the second transition state in the aqueous cleavage of the Si-O bond of Si(OH)3-OCH3 (a cluster model of deposited SiO2) by OH⁻ (3 further explicit waters, etchant at 1 mol/L, associative path; at this point: Si-O breaks) was studied in B3LYP-D4/C-PCM, where its Si-O distance (bond to the leaving group) equals 2.402 Å and its magnitude of the imaginary frequency equals 130 cm-1.